| crystal | symmetry | method | volume [A^3/atom] |
|---|---|---|---|
| PbSi7C2 | Cm | PET-MAD-S 1.6 (machine-learned potential) | 17 |
| Pd₂PtFe₃ | Pmmm, No. 47 | PBEsol | 13 |